Computed values

crystal  case  functional  remark  stable charge with the Fermi level at the VBM of Si0.75Ge0.25 [e]  stable charge with the Fermi level at the CBM of Si0.75Ge0.25 [e]
Si vacancy near the SiO2/Si0.75Ge0.25(001) interface (Si0.75Ge0.25 strained to Si)  0.9 angstroms inside the Si0.75Ge0.25 from interface 1  TASK  one site in one model; shallow levels aren't counted; the defect moves or rebonds away from this site; includes a wider rearrangement of the stack  0.00  -1